Computed values

Formula, System, Method, Remark, ΔE_uptake of the ligand [eV]
fluorinated m-HfO2(-111) with 18.3 F/nm², "reaction Hf(SCH3)3* + F* + CH3SH(g) → Hf(SCH3)4* + HF(g) at a top Hf atom (originally bonded to 6 F; already out on the surface, 6.3 Å from its lattice site), restructured surface, 1.31 nm² supercell", RPBE//r²SCAN+rVV10, "not checked against measurements; includes a rearrangement of the surface; the surface has many rebuilt forms, and lower ones may exist; the surface is metastable, as it has a lower form", 1.09